Task: estimate the rev-vdW-DF2 result for I incorporated at one Si lattice site in the surface plane of CoSi(100) with mixed Co–Si termination (I displaced from the lattice site after relaxation) (remark: this method missed its lab check on pure metals).
Answer: segregation energy E_seg with respect to the same type of site at a depth of 4.4 Å (negative if this site is favoured) -5.64 eV

Task: estimate the optB88-vdW//rev-vdW-DF2 result for iPr-dad adsorbed on Al/Ni-terminated NiAl(110) (iPr-dad: 1,4-diisopropyl-1,4-diazabutadiene) (remark: the same calculation in rev-vdW-DF2 missed its lab check).
Answer: adsorption energy ΔE_ads (exothermic negative) -2.25 eV and E_f [CH4(g)/NH3(g)/H2(g) reference] 5.94 eV

Task: estimate the HSE06 on r²SCAN geometries result for a Ga atom (bonded to 5 O; 3.77 Å from the defect) at an O vacancy holding one H (charge -1; as H on metal; the missing O was bonded to 4 In; nearest metals Ga at 1.7 Å, In at 1.7 Å, In at 1.8 Å, In at 3.2 Å and Zn at 3.6 Å) in amorphous mixed oxide of indium, gallium and zinc in the atomic proportions 4:1:1 (remark: such values missed their lab check; a learned potential made the glass; it may ionize in a larger cell; metals trap two of the electrons, and in HSE06 such forms are almost never as stable as charge +1).
Answer: ⁷¹Ga QCC (C_Q) -15.6 MHz

Task: estimate the B2GP-PLYP-D3(BJ)//ωB97X-D3(BJ) result for gaseous HfEtCl (name: chloro(ethyl)hafnium) (remark: not checked against measurements).
Answer: vertical detachment energy (VDE) of the anion 0.89 eV

Q: What does rev-vdW-DF2 give for the band of the antisymmetric N-H stretch of weakly hydrogen-bonded NH2 bonded to Al (3 modes per cell) at the reacting site before the step N-H* + Hf(NEtMe)4 → N-Hf(NEtMe)3* + HNEtMe on AlN(10-10) with 1 ML NH2 atop surface Al and 1 ML H atop surface N (one per site) (0.9 nm² per periodic cell)?
A: The d_avg of the bonds involved in the stretching mode is 1.023 Å.

Task: estimate the ωB97M-V/SMD//B3LYP-D4 with no outer waters result for the aqueous complexation reaction [Au(H2O)4]³⁺ + SO4²⁻ = [Au(HSO4)(OH)(H2O)2]⁺ + H2O (ligand, in any protonation state: sulfate) (remark: this method missed its lab check; the method's mean absolute error on like measurements is 8.1 log units).
Answer: log10 K_assoc at T = 25 °C 28.9 and Δ_rG° at 25 °C -165.2 kJ/mol

Q: What does DFT-r2SCAN give for K on the In site in bixbyite indium(III) oxide (site 8a, first coordination shell 6 × O, average site–O distance 2.18 Å) (remark: the spin is unsure; this charge state isn't settled)?
A: The m_loc(K), q = 0, PAW-sphere projection is 0.00 Bohr magnetons.

Task: estimate the DD-RSH-CAM result for Ru on the Si site in sinoite (disilicon dinitride oxide).
Answer: ZPL position for hole capture by a center of charge -1 4.30 eV, relaxation energy E_rel (hole capture, initial charge -1) 1.28 eV, mean phonon energy E_ph for capture of a hole by the -1 charge state 85 meV, lower limit of the Huang-Rhys parameter for hole capture at q = -1 15.1, classical hole capture barrier from the configuration coordinate diagram (initial charge -1) 1.77 eV and PL peak position for radiative hole capture by the -1 charge state 3.01 eV

Task: estimate the HSE06-D3(BJ)//r²SCAN+rVV10 result for the reaction Al(CH3)3(g) → Al(CH3)2* + CH3* (dissociative adsorption; Al(CH3)2 goes to the Ga rest atom and CH3 to the Ga adatom) at an adatom and the nearest rest atom (bare Ga and bare Ga) on GaN(0001)-(2×2)-Ga_ad, clean surface (in-plane supercell area 1.05 nm²) (remark: not checked against measurements).
Answer: ΔE_rxn from the separated reactants to the product -2.33 eV

Task: estimate the scalar-relativistic ωB97M-V result for an isolated Ba⁰–Tl⁰ atom pair (lowest electronic state found, relative to the separated-atom limit) (remark: not checked against measurements).
Answer: pair interaction energy at an interatomic distance of 0.9 Å 599.2 eV, pair interaction energy at an interatomic distance of 1 Å 380.3 eV and pair interaction energy at an interatomic distance of 1.1 Å 245.7 eV

Q: What does r²SCAN+rVV10 give for charge-compensated La/Y co-doped polar orthorhombic HfO2 (Pca2_1) with La on 6.25% and Y on 6.25% of cation sites and vacancies on 3.12% of O sites (cell relaxed to zero stress, single Hf28La2Y2O62 SQS, all units switched together via the tetragonal structure) (remark: includes an atom's hop to another site; the tetragonal structure is distorted)?
A: The saddle-point volume per cation site is 33.89 Å³ and the calculated band gap E_g (at the transition state) is 4.54 eV.

Q: What does optB88-vdW//rev-vdW-DF2 give for the reaction Mo((CH3)3CN)2Cl2(g) + 1/3 O3(g) → Mo(s) + 2 CH3C(CH3)NH(g) + 1/2 C2H4(g) + CO(g) + 2 HCl(g) (remark: this method missed its lab check, putting depositions too far uphill)?
A: The electronic reaction energy ΔE_r is 2.14 eV, the Gibbs free energy of reaction at 200 °C and 1 bar partial pressure of each gas is -1.35 eV, the Gibbs free energy of reaction at 300 °C and 1 bar partial pressure of each gas is -2.00 eV and the Gibbs free energy of reaction at 400 °C and 1 bar partial pressure of each gas is -2.64 eV.